According to DFT (PBEsol), CaTiSiO5 (C2/c) (+4.5% biaxial strain in the (100) plane, other dimensions held) has a mean NN distance of 1.821 angstrom, a shortest O nearest-neighbour distance of 1.665 angstrom and a maximum distance from O to its first-shell neighbors of 1.932 angstrom.
According to r²SCAN+D3(BJ), NbWSe4 (P-3m1) (-2.4% biaxial strain in the (0001) plane, other dimensions held) has a mean NN distance of 2.545 angstrom, a shortest Nb nearest-neighbour distance of 2.562 angstrom and a maximum distance from Nb to its first-shell neighbors of 2.563 angstrom.
According to DFT (PBE), Na3CoO3 (I-43m) (-2.25% uniaxial strain along [001], other dimensions held) has a mean NN distance of 2.016 angstrom, a shortest Co nearest-neighbour distance of 1.780 angstrom and a maximum distance from Co to its first-shell neighbors of 1.785 angstrom.
At the DFT (PBE) level, AgCuAs2Se2 (Pmn21) (keeping the AgCuAs2S2 lattice) shows a mean NN distance of 2.377 angstrom and a mean distance between the selenium site and the 4 closest atoms of 2.439 angstrom.
At the DFT (PBE) level, Mo3Fe3GaGe (Pm) (keeping the Mo3Fe3SnGe lattice) shows a mean NN distance of 2.622 angstrom and a mean distance between the gallium site and the 12 closest atoms of 2.772 angstrom.
According to DFT-LDA, a 2D form of HfZrS4 (+1% equibiaxial in-plane strain) has a mean NN distance of 2.527 angstrom, a vertical distance between the top and bottom atoms of 2.857 angstrom, a shortest Hf nearest-neighbour distance of 2.520 angstrom and a maximum distance from Hf to its first-shell neighbors of 2.527 angstrom.
According to DFT (PBE), LuAlO3 (R32) (keeping the ScAlO3 lattice) has a mean NN distance of 1.948 angstrom and a mean distance between the lutetium site and the 6 closest atoms of 2.171 angstrom.
At the DFT (PBEsol) level, BaPbZr2O6 (Amm2) (+2.4% biaxial strain in the (001) plane, other dimensions held) shows a mean NN distance of 2.203 angstrom, a shortest O nearest-neighbour distance of 2.022 angstrom and a maximum distance from O to its first-shell neighbors of 2.210 angstrom.
According to DFT (PBEsol), Ti2CrN3 (P-3m1) (keeping the Ti2MoN3 lattice) has a mean NN distance of 2.104 angstrom and a mean distance between the chromium site and the 6 closest atoms of 2.083 angstrom.
According to DFT-LDA, MgBe2P2 (P-3m1) (ε = -2.4% along [11-20], all other strain components zero) has a mean NN distance of 2.246 angstrom, a shortest Be nearest-neighbour distance of 2.154 angstrom and a maximum distance from Be to its first-shell neighbors of 2.199 angstrom.
At the DFT (PBEsol) level, Gd2TiN3 (Immm) (+2% biaxial strain parallel to (100), zero out-of-plane strain) shows a mean NN distance of 2.272 angstrom, a shortest Ti nearest-neighbour distance of 2.197 angstrom and a maximum distance from Ti to its first-shell neighbors of 2.405 angstrom.
According to rev-vdW-DF2, PbSnSSe (Pm) (-3% biaxial strain in the (001) plane, other dimensions held) has a mean NN distance of 2.721 angstrom, a shortest Pb nearest-neighbour distance of 2.823 angstrom and a maximum distance from Pb to its first-shell neighbors of 3.529 angstrom.
According to DFT (r2SCAN), WMoN2 (P63/mmc) (+3% biaxial strain parallel to (0001), zero out-of-plane strain) has a mean NN distance of 2.195 angstrom, a shortest W nearest-neighbour distance of 2.166 angstrom and a maximum distance from W to its first-shell neighbors of 2.166 angstrom.
At the DFT (PBEsol) level, AlBO3 (R-3c) (on the lattice of FeBO3) shows a mean NN distance of 1.522 angstrom and a mean distance between the aluminum site and the 6 closest atoms of 2.007 angstrom.
According to DFT (PBE), ScInN2 (R-3m) (ε = +2.4% along [1-100], all other strain components zero) has a mean NN distance of 2.298 angstrom, a shortest Sc nearest-neighbour distance of 2.278 angstrom and a maximum distance from Sc to its first-shell neighbors of 2.306 angstrom.
At the DFT (PBEsol) level, Pt3Cu2Hg3 (P4mm) (+1% biaxial strain parallel to (001), zero out-of-plane strain) shows a mean NN distance of 2.726 angstrom, a shortest Hg nearest-neighbour distance of 2.817 angstrom and a maximum distance from Hg to its first-shell neighbors of 3.178 angstrom.